Computed values

| compound | space group | case | functional | remark | result |
|---|---|---|---|---|---|
| TiZrIn | P63/mmc | - | PET-OMat-S (machine-learned potential) | without LO-TO splitting | top zone-centre optical mode 225 1/cm |
| InGa2B2Bi5 | R3m, No. 160 | cell parameters taken from InGa2B2Sb5 | r²SCAN | - | density of states within about 0.2 eV of the Fermi energy 0.153 states/eV per atom |